Ba₄IrO₆ (R-3c, #167)
functional: Meep, on r²SCAN with the gap of HSE06
wire-grid PER at 248 nm: 4.5 dB
transmission of the wire grid at 248 nm: 84 %

K₆MgCl₈ (Fm-3m, #225)
functional: r²SCAN
magnetic moment per atom: 0.0 μB per atom

HfTaZnGa₄Si(112) slab (Pmm2, #25)
functional: r²SCAN
specific surface energy: 1.5 J/m2

chalcopyrite ZnSiP₂, temperature: 300, grain: 20
functional: Boltzmann equation in r²SCAN
lattice thermal conductivity (κxx + κyy + κzz)/3 at 300 K (r2SCAN, BTE): 27.64 W/mK
lowest directional κL at 300 K (r2SCAN, phonon BTE): 27.52 W/mK
κL anisotropy (max/min) at 300 K from the r²SCAN phonon BTE: 1.01
average phonon broadening relative to mode frequency at 300 K from the BTE with the r2SCAN functional: 0.62 %
wave-like tunneling fraction of the lattice thermal conductivity at 300 K from the Boltzmann transport equation with r2SCAN: 0.58 %
mean phonon thermal conductivity κph at 300 K and 20 nm grain size calculated with the r2SCAN functional: 3.5 W/mK

Ba₂Mg₄Bi₃Sb (P3m1, #156)
functional: HSE
calculated band gap: 1.2 eV

Zr₂BN (Cmcm, #63)
functional: r²SCAN
theoretical density: 6.68 g/cm^3
energy above the convex hull of competing phases: 45 meV/atom
cohesive energy of the solid: 6.96 eV per atom
DOS at EF: 0.30 per eV per atom

Be₃As₂ (I4₁/acd, #142), spin-paired calculation
functional: r²SCAN
theoretical density: 3.96 g/cm^3
cohesive energy of the solid: 3.60 eV per atom

AgUS₃ (R3c, #161)
functional: r²SCAN
theoretical density: 6.32 g/cm^3
energy above the convex hull of competing phases: 52 meV/atom
cohesive energy of the solid: 4.54 eV per atom

InSn₂Cl₅(102) slab (I4/mcm, #140)
functional: r²SCAN+rVV10
specific surface energy: 0.2 J/m2

NaSrCa₂Nb₄O₁₂ (Pm, #6)
functional: r²SCAN, for the best-conducting or the mean polarisation
energy of the lowest-lying plasmon mode for the most conducting or the mean polarization: 1.97 eV

forsterite (Mg2SiO4) (Pnma), (121) surface
functional: r²SCAN+rVV10
specific surface energy: 1.7 J/m2

Sn₂SbAs₃ (Immm, #71)
functional: DFT-LDA
B0: 78 GPa

LaYO₂Te (I4mm, #107)
functional: r²SCAN
modulus of rigidity: 33 GPa
E-modulus: 87 GPa

SrMoO4 (P21/c)
functional: r²SCAN+U
formation enthalpy: -2.6 eV per atom
experiment: SrMoO4 (I41/a): formation enthalpy -1544 kJ/mol

Be₂SeS (I-42d, #122)
functional: HSE
formation enthalpy: -1.1 eV per atom

BaPbGe (Pnma, #62)
functional: r²SCAN
theoretical density: 6.69 g/cm^3
energy above the convex hull of competing phases: 54 meV/atom
cohesive energy of the solid: 3.49 eV per atom